{"compound": "GaAlIn4As2Sb4", "space_group": "C222", "method": "DFT-HSE06", "remark": "doubtful: it includes the strain energy of another functional's geometry", "ΔE_mix vs. F222 In2AlAsSb2 and F222 In2GaAsSb2 [meV atom⁻¹]": -0.213}